Computed values

- O–V–CH2 pathway for oxygen migration in a-SiO2 containing an oxygen vacancy (vanadium in place of Si⁴⁺, CH2 in place of O, around site 63, Si–O–Si angles of 127° and 147°): PET-MAD (a learned potential) energy difference for the hop (final minus initial) -3.59 eV, migration barrier 0.16 eV
- Ga hopping along Si³⁺-O-Si⁴⁺ in amorphous SiO2 with an oxygen vacancy (across 1: Si-O-Si 115°): HSE06 (CP2K, on relaxed structures, arrangements: 5, force limit: 0.015, mesh: 1, spin orbit: False) energy difference for the hop (final minus initial) 0.140 eV
- Li hopping along O-Si⁴⁺-O at a Si(001)/SiO2 interface, model B (around 22: Si-O-Si 150° and 152°) with charge +1: r2SCAN (CP2K, relaxed, cutoff ry: 1200, force limit: 0.02) energy difference for the hop (final minus initial) -0.540 eV
- Si migration along the Si⁰–Si¹⁺–O pathway at the Si(110)/SiO2 interface (model A, entry 9, Si–Si distance 2.43 Å, Si–O–Si angle 135°): DFT-HSE06 energy difference for the hop (final minus initial) -0.440 eV
- B hop along Si²⁺-O-Si³⁺ at Si(001)/SiO2 (interface model B, across site 19, ∠Si-O-Si = 148°, ε = +7.5%): PET-MAD (a learned potential) energy difference for the hop (final minus initial) 0.720 eV
- F hopping along Si³⁺-O-Si³⁺ at a Si(110)/SiO2 interface, model D (across 13: Si-O-Si 137°) with charge +1: r2SCAN (VASP, relaxed, force limit: 0.015, mesh: 3) energy difference for the hop (final minus initial) 0.210 eV